DFT results

[r2SCAN meta-GGA] Ag2B2SeS3 (C2): rms displacement of Se along the a axis at 298 K = 0.129 angstrom, rms displacement u_rms of Se along [010] at T = 298 K = 0.087 angstrom, r.m.s. amplitude of thermal vibration of Se along the c-axis at T = 298 K = 0.090 angstrom, rms displacement of S along the a axis at 298 K = 0.091 angstrom, rms displacement u_rms of S along [010] at T = 298 K = 0.085 angstrom, r.m.s. amplitude of thermal vibration of S along the c-axis at T = 298 K = 0.087 angstrom
[r2SCAN+rVV10] Cu₂InGaTe₂Se₂ (C2, monoclinic): rms displacement of Se along the a axis at 298 K = 0.105 angstrom, rms displacement u_rms of Se along [010] at T = 298 K = 0.106 angstrom, r.m.s. amplitude of thermal vibration of Se along the c-axis at T = 298 K = 0.104 angstrom
[r2SCAN+U] CuNiP₂O₇ (C2, monoclinic): rms displacement of Cu along the a axis at 298 K = 0.131 angstrom, rms displacement u_rms of Cu along [010] at T = 298 K = 0.066 angstrom, r.m.s. amplitude of thermal vibration of Cu along the c-axis at T = 298 K = 0.136 angstrom, rms displacement of Ni along the a axis at 298 K = 0.106 angstrom, rms displacement u_rms of Ni along [010] at T = 298 K = 0.062 angstrom, r.m.s. amplitude of thermal vibration of Ni along the c-axis at T = 298 K = 0.092 angstrom
[r2SCAN meta-GGA] CdGa₄As₄Se (R3m, rhombohedral): r.m.s. amplitude of thermal vibration of Se along the c-axis at T = 298 K = 0.095 angstrom, rms displacement of Se perpendicular to c at 298 K = 0.122 angstrom
[r2SCAN meta-GGA] Cu₂CdSiSe₃S (Cm, monoclinic): rms displacement of Cu along the a axis at 298 K = 0.135 angstrom, rms displacement u_rms of Cu along [010] at T = 298 K = 0.130 angstrom, r.m.s. amplitude of thermal vibration of Cu along the c-axis at T = 298 K = 0.135 angstrom, rms displacement of Cd along the a axis at 298 K = 0.123 angstrom, rms displacement u_rms of Cd along [010] at T = 298 K = 0.121 angstrom, r.m.s. amplitude of thermal vibration of Cd along the c-axis at T = 298 K = 0.134 angstrom
[r2SCAN meta-GGA] SnO(SO₄) (C2/c, monoclinic): rms displacement of Sn along the a axis at 298 K = 0.078 angstrom, rms displacement u_rms of Sn along [010] at T = 298 K = 0.084 angstrom, r.m.s. amplitude of thermal vibration of Sn along the c-axis at T = 298 K = 0.062 angstrom, rms displacement of S along the a axis at 298 K = 0.076 angstrom, rms displacement u_rms of S along [010] at T = 298 K = 0.080 angstrom, r.m.s. amplitude of thermal vibration of S along the c-axis at T = 298 K = 0.084 angstrom
[r2SCAN+U] ZnMn₂GeO₆ (R3, rhombohedral): r.m.s. amplitude of thermal vibration of O along the c-axis at T = 298 K = 0.078 angstrom, rms displacement of O perpendicular to c at 298 K = 0.071 angstrom
[r2SCAN+rVV10] Cu₂HgSiTe₂Se₂ (Fmm2, orthorhombic): rms displacement of Cu along the a axis at 298 K = 0.134 angstrom, rms displacement u_rms of Cu along [010] at T = 298 K = 0.138 angstrom, r.m.s. amplitude of thermal vibration of Cu along the c-axis at T = 298 K = 0.144 angstrom, rms displacement of Hg along the a axis at 298 K = 0.211 angstrom, rms displacement u_rms of Hg along [010] at T = 298 K = 0.131 angstrom, r.m.s. amplitude of thermal vibration of Hg along the c-axis at T = 298 K = 0.159 angstrom
[r2SCAN+U+rVV10] FeSn2F6 (P-1): rms displacement of F along the a axis at 298 K = 0.145 angstrom, rms displacement u_rms of F along [010] at T = 298 K = 0.134 angstrom, r.m.s. amplitude of thermal vibration of F along the c-axis at T = 298 K = 0.135 angstrom
[r2SCAN+rVV10] BiI₂Br (C2/m, monoclinic): rms displacement of Br along the a axis at 298 K = 0.199 angstrom, rms displacement u_rms of Br along [010] at T = 298 K = 0.155 angstrom, r.m.s. amplitude of thermal vibration of Br along the c-axis at T = 298 K = 0.195 angstrom
[r2SCAN+rVV10] Ag₂ScGaSe₄ (I4̄, tetragonal): r.m.s. amplitude of thermal vibration of Se along the c-axis at T = 298 K = 0.168 angstrom, rms displacement of Se perpendicular to c at 298 K = 0.154 angstrom
[r2SCAN+U] BaCoTeO₆ (C2, monoclinic): rms displacement of Ba along the a axis at 298 K = 0.099 angstrom, rms displacement u_rms of Ba along [010] at T = 298 K = 0.099 angstrom, r.m.s. amplitude of thermal vibration of Ba along the c-axis at T = 298 K = 0.076 angstrom, rms displacement of Co along the a axis at 298 K = 0.066 angstrom, rms displacement u_rms of Co along [010] at T = 298 K = 0.063 angstrom, r.m.s. amplitude of thermal vibration of Co along the c-axis at T = 298 K = 0.077 angstrom
[r2SCAN meta-GGA] KH2PO4 (Fdd2): rms displacement of K along the a axis at 298 K = 0.145 angstrom, rms displacement u_rms of K along [010] at T = 298 K = 0.144 angstrom, r.m.s. amplitude of thermal vibration of K along the c-axis at T = 298 K = 0.123 angstrom, rms displacement of H along the a axis at 298 K = 0.157 angstrom, rms displacement u_rms of H along [010] at T = 298 K = 0.155 angstrom, r.m.s. amplitude of thermal vibration of H along the c-axis at T = 298 K = 0.168 angstrom
[r2SCAN meta-GGA] Ag₃GeF₇ (Cm, monoclinic): rms displacement of Ag along the a axis at 298 K = 0.184 angstrom, rms displacement u_rms of Ag along [010] at T = 298 K = 0.185 angstrom, r.m.s. amplitude of thermal vibration of Ag along the c-axis at T = 298 K = 0.157 angstrom, rms displacement of Ge along the a axis at 298 K = 0.132 angstrom, rms displacement u_rms of Ge along [010] at T = 298 K = 0.122 angstrom, r.m.s. amplitude of thermal vibration of Ge along the c-axis at T = 298 K = 0.133 angstrom
[r2SCAN meta-GGA] PbB₅O₇F₃ (Cmc2₁, orthorhombic): rms displacement of O along the a axis at 298 K = 0.073 angstrom, rms displacement u_rms of O along [010] at T = 298 K = 0.148 angstrom, r.m.s. amplitude of thermal vibration of O along the c-axis at T = 298 K = 0.093 angstrom, rms displacement of F along the a axis at 298 K = 0.139 angstrom, rms displacement u_rms of F along [010] at T = 298 K = 0.110 angstrom, r.m.s. amplitude of thermal vibration of F along the c-axis at T = 298 K = 0.165 angstrom
[r2SCAN+rVV10] LaGaSe₂ (Pm, monoclinic): rms displacement of Se along the a axis at 298 K = 0.088 angstrom, rms displacement u_rms of Se along [010] at T = 298 K = 0.088 angstrom, r.m.s. amplitude of thermal vibration of Se along the c-axis at T = 298 K = 0.081 angstrom
[r2SCAN+rVV10] MnP₂S₆ (C2, monoclinic): rms displacement of Mn along the a axis at 298 K = 0.083 angstrom, rms displacement u_rms of Mn along [010] at T = 298 K = 0.084 angstrom, r.m.s. amplitude of thermal vibration of Mn along the c-axis at T = 298 K = 0.106 angstrom, rms displacement of P along the a axis at 298 K = 0.085 angstrom, rms displacement u_rms of P along [010] at T = 298 K = 0.087 angstrom, r.m.s. amplitude of thermal vibration of P along the c-axis at T = 298 K = 0.104 angstrom
[r2SCAN+rVV10] Mg₄MnTe₄S (I4̄, tetragonal): r.m.s. amplitude of thermal vibration of Mg along the c-axis at T = 298 K = 0.135 angstrom, rms displacement of Mg perpendicular to c at 298 K = 0.135 angstrom, r.m.s. amplitude of thermal vibration of Mn along the c-axis at T = 298 K = 0.140 angstrom, rms displacement of Mn perpendicular to c at 298 K = 0.136 angstrom, r.m.s. amplitude of thermal vibration of Te along the c-axis at T = 298 K = 0.127 angstrom, rms displacement of Te perpendicular to c at 298 K = 0.127 angstrom
[r2SCAN+rVV10] AgCuIn₂Te₂Se₂ (C2, monoclinic): rms displacement of Ag along the a axis at 298 K = 0.178 angstrom, rms displacement u_rms of Ag along [010] at T = 298 K = 0.167 angstrom, r.m.s. amplitude of thermal vibration of Ag along the c-axis at T = 298 K = 0.173 angstrom, rms displacement of Cu along the a axis at 298 K = 0.156 angstrom, rms displacement u_rms of Cu along [010] at T = 298 K = 0.149 angstrom, r.m.s. amplitude of thermal vibration of Cu along the c-axis at T = 298 K = 0.151 angstrom
[r2SCAN+rVV10] BaCaSnSb₂ (Cmc2₁, orthorhombic): rms displacement of Ba along the a axis at 298 K = 0.121 angstrom, rms displacement u_rms of Ba along [010] at T = 298 K = 0.119 angstrom, r.m.s. amplitude of thermal vibration of Ba along the c-axis at T = 298 K = 0.129 angstrom, rms displacement of Ca along the a axis at 298 K = 0.162 angstrom, rms displacement u_rms of Ca along [010] at T = 298 K = 0.125 angstrom, r.m.s. amplitude of thermal vibration of Ca along the c-axis at T = 298 K = 0.201 angstrom
[r2SCAN meta-GGA] YCuSnSe3 (P21/m): r.m.s. amplitude of thermal vibration of Y along the c-axis at T = 298 K = 0.110 angstrom
[r2SCAN+rVV10] CrSe₂ (R3m, rhombohedral): r.m.s. amplitude of thermal vibration of Cr along the c-axis at T = 298 K = 0.096 angstrom, rms displacement of Cr perpendicular to c at 298 K = 0.078 angstrom, r.m.s. amplitude of thermal vibration of Se along the c-axis at T = 298 K = 0.094 angstrom, rms displacement of Se perpendicular to c at 298 K = 0.087 angstrom
[r2SCAN meta-GGA] BaCrTeO6 (C2): rms displacement of Te along the a axis at 298 K = 0.067 angstrom, rms displacement u_rms of Te along [010] at T = 298 K = 0.066 angstrom, r.m.s. amplitude of thermal vibration of Te along the c-axis at T = 298 K = 0.081 angstrom, rms displacement of O along the a axis at 298 K = 0.094 angstrom, rms displacement u_rms of O along [010] at T = 298 K = 0.095 angstrom, r.m.s. amplitude of thermal vibration of O along the c-axis at T = 298 K = 0.097 angstrom
[r2SCAN+rVV10] Mg₂CdZn₂Se₅ (Imm2, orthorhombic): rms displacement of Mg along the a axis at 298 K = 0.122 angstrom, rms displacement u_rms of Mg along [010] at T = 298 K = 0.123 angstrom, r.m.s. amplitude of thermal vibration of Mg along the c-axis at T = 298 K = 0.124 angstrom, rms displacement of Cd along the a axis at 298 K = 0.136 angstrom, rms displacement u_rms of Cd along [010] at T = 298 K = 0.135 angstrom, r.m.s. amplitude of thermal vibration of Cd along the c-axis at T = 298 K = 0.132 angstrom
[r2SCAN+rVV10] Cd3Te2S (P3m1): r.m.s. amplitude of thermal vibration of Cd along the c-axis at T = 298 K = 0.153 angstrom, rms displacement of Cd perpendicular to c at 298 K = 0.156 angstrom, r.m.s. amplitude of thermal vibration of Te along the c-axis at T = 298 K = 0.136 angstrom, rms displacement of Te perpendicular to c at 298 K = 0.140 angstrom, r.m.s. amplitude of thermal vibration of S along the c-axis at T = 298 K = 0.131 angstrom, rms displacement of S perpendicular to c at 298 K = 0.121 angstrom
[r2SCAN meta-GGA] CsSi(P₂O₇)F (P2₁, monoclinic): rms displacement of P along the a axis at 298 K = 0.069 angstrom, rms displacement u_rms of P along [010] at T = 298 K = 0.082 angstrom, r.m.s. amplitude of thermal vibration of P along the c-axis at T = 298 K = 0.087 angstrom, rms displacement of O along the a axis at 298 K = 0.097 angstrom, rms displacement u_rms of O along [010] at T = 298 K = 0.101 angstrom, r.m.s. amplitude of thermal vibration of O along the c-axis at T = 298 K = 0.109 angstrom
[r2SCAN+U] V(PO4)F (C2/c): rms displacement of V along the a axis at 298 K = 0.062 angstrom, rms displacement u_rms of V along [010] at T = 298 K = 0.077 angstrom, r.m.s. amplitude of thermal vibration of V along the c-axis at T = 298 K = 0.063 angstrom, rms displacement of P along the a axis at 298 K = 0.064 angstrom, rms displacement u_rms of P along [010] at T = 298 K = 0.067 angstrom, r.m.s. amplitude of thermal vibration of P along the c-axis at T = 298 K = 0.064 angstrom
[r2SCAN+U] CaMnRuO6 (P312): r.m.s. amplitude of thermal vibration of Ca along the c-axis at T = 298 K = 0.081 angstrom, rms displacement of Ca perpendicular to c at 298 K = 0.096 angstrom, r.m.s. amplitude of thermal vibration of Mn along the c-axis at T = 298 K = 0.086 angstrom, rms displacement of Mn perpendicular to c at 298 K = 0.074 angstrom, r.m.s. amplitude of thermal vibration of Ru along the c-axis at T = 298 K = 0.079 angstrom, rms displacement of Ru perpendicular to c at 298 K = 0.072 angstrom
[r2SCAN meta-GGA] InGaSiF6 (P3m1): r.m.s. amplitude of thermal vibration of F along the c-axis at T = 298 K = 0.253 angstrom, rms displacement of F perpendicular to c at 298 K = 0.213 angstrom
[r2SCAN meta-GGA] Ag₂HgGeS₄ (Pc, monoclinic): rms displacement of Ag along the a axis at 298 K = 0.181 angstrom, rms displacement u_rms of Ag along [010] at T = 298 K = 0.199 angstrom, r.m.s. amplitude of thermal vibration of Ag along the c-axis at T = 298 K = 0.198 angstrom, rms displacement of Hg along the a axis at 298 K = 0.179 angstrom, rms displacement u_rms of Hg along [010] at T = 298 K = 0.189 angstrom, r.m.s. amplitude of thermal vibration of Hg along the c-axis at T = 298 K = 0.188 angstrom
[r2SCAN+rVV10] Ag₂HgSiTe₃Se (Cm, monoclinic): rms displacement of Se along the a axis at 298 K = 0.121 angstrom, rms displacement u_rms of Se along [010] at T = 298 K = 0.154 angstrom, r.m.s. amplitude of thermal vibration of Se along the c-axis at T = 298 K = 0.130 angstrom
[r2SCAN+rVV10] ZnIn₂Se₂S₂ (C2, monoclinic): rms displacement of Zn along the a axis at 298 K = 0.115 angstrom, rms displacement u_rms of Zn along [010] at T = 298 K = 0.123 angstrom, r.m.s. amplitude of thermal vibration of Zn along the c-axis at T = 298 K = 0.117 angstrom, rms displacement of In along the a axis at 298 K = 0.111 angstrom, rms displacement u_rms of In along [010] at T = 298 K = 0.111 angstrom, r.m.s. amplitude of thermal vibration of In along the c-axis at T = 298 K = 0.116 angstrom